| Compound | System | Method | Remark | Result |
|---|---|---|---|---|
| reaction Al(acac)(CH3)2* → Al(acac)(CH3)* + CH3* on Al-terminated Ni2Al3(10-11) | acac: acetylacetonate | optB88-vdW//rev-vdW-DF2 | the same calculation in rev-vdW-DF2 missed its lab check | energy barrier for the surface reaction from the adsorbed initial state 0.44 eV; energy of the activated complex relative to the reactant in the gas phase -2.43 eV |
| the reaction H2O* → OH* + H* on Mo(110) precovered with 2.3 acac per nm² | 1.75 nm² cell, acac: acetylacetonate | optB88-vdW//rev-vdW-DF2 | the same calculation in rev-vdW-DF2 missed its lab check on clean surfaces' barriers; the layer has a lower arrangement that the search missed; the barrier may be too high, as the path starts above the reactants' lowest state | energy barrier for the surface reaction from the adsorbed initial state 0.86 eV |
| Al(CH3)2F* dissociation into Al(CH3)F* and CH3* on the Al/Ru-terminated RuAl(110) surface | - | RPBE//rev-vdW-DF2 | - | energy barrier for the surface reaction from the adsorbed initial state 0.02 eV; energy of the activated complex relative to the reactant in the gas phase -0.78 eV |
| the reaction Hf(CH3)(Cp)* → Hf(Cp)* + CH3* on Hf/N-terminated HfN(100) | - | RPBE//rev-vdW-DF2 | - | energy barrier for the surface reaction from the adsorbed initial state 0.94 eV |
| reaction CoH(PF3)4* → CoH(PF3)3* + PF3* on Si-terminated CoSi2(111) precovered with 4.0 CH3 per nm² | supercell area of 1.49 nm² | RPBE//rev-vdW-DF2 | the barrier may be too high, as the path starts above the reactants' lowest state; the layer rearranges into a higher form than its reference, and a lower one may exist; the reactant is unbound in this method, so this means little | energy barrier for the surface reaction from the adsorbed initial state 2.21 eV |
| the reaction SiH3N(CH3)2* → N(CH3)2* + SiH3* on Si-terminated C54-TiSi2(111) precovered with 5.9 I per nm² | 1.36 nm² cell | rev-vdW-DF2 | this method missed its lab check on clean surfaces' barriers; an adsorbed state may be short-lived; the layer has a lower arrangement that the search missed; the surface itself rearranges | energy barrier for the surface reaction from the adsorbed initial state 0.53 eV |
| elementary step (CH3)3CNH2* ⟶ CH3C(CH2)(CH3)NH2* + H* on a Ru(0001) surface precovered with 4-isopropyltoluene at 0.6 nm⁻² | 1.59 nm² cell, cymene: p-cymene | rev-vdW-DF2 | this method missed its lab check on clean surfaces' barriers | energy barrier for the surface reaction from the adsorbed initial state 0.67 eV |
| CH3CHCHC(a) → CH2CHCHC(a) + H(a) on the Ir(100) facet | - | r2SCAN+rVV10//rev-vdW-DF2 | the same calculation in rev-vdW-DF2 missed its lab check | energy barrier for the surface reaction from the adsorbed initial state 0.54 eV |